Simulation summary

| formula | space group | system | functional | remark | electron affinity [eV] | observed |
|---|---|---|---|---|---|---|
| chalcopyrite cadmium tin phosphide | - | (110) surface plane, 6.3 Å thin film | r²SCAN | - | 4.74 | CdSnP2 (chalcopyrite, I-42d): electron affinity 4.41 eV |
| GST124 | R3m | isolated sheet, 1 layer thick | rev-vdW-DF2 | doubtful | 4.37 | - |
| AsGaInSb | P3m1 | (11-20) surface plane, 6.6 Å thin film | PBE | - | 4.45 | - |
| stishovite (silica) | - | (110) surface plane, 12.0 Å thin film | PBE+D3(BJ) | - | 4.07 | SiO2 (amorphous): electron affinity 0.9 eV (300 K, approximate) |
| MoSeTe | Cm | isolated sheet, number of layers: 2 | LDA | doubtful | 3.73 | - |
| GeSiO4 | Cmmm | (010) surface, 12.3 Å film | r²SCAN | - | 4.97 | - |
| BGaSb2 | R3m | (11-20) surface plane, 4.0 Å thin film | WC | - | 3.92 | - |
| Sr2FeH6 (strontium iron hydride) | Fm-3m | (111) surface plane, 17.2 Å thin film | PBE | doubtful | 1.25 | - |